Computed values

crystal & symmetry & case & functional & kinetic energy fraction of the mode localized on a Ge neighbor at 1.83 Å from the defect O & kinetic energy fraction of the mode localized on a Ge atom near the defect & mode kinetic energy fraction on the larger contributor of 2 nearby O atoms & fractional contribution of a nearby oxygen atom to the kinetic energy of the mode (lesser of 2 such contributions) & fraction of the mode's kinetic energy localized on the defect's O atom \\
\hline
α-quartz GeO2 & P3121 & vacancy of Ge next to interstitial H, charge 0, C1 symmetry, local vibrational mode: the 4th highest of 4, mostly of atoms other than the defect's H and O, in a phonon gap & DFT-r2SCAN & 0.31 & 0.15 & 0.13 & 0.07 & 0.03 \\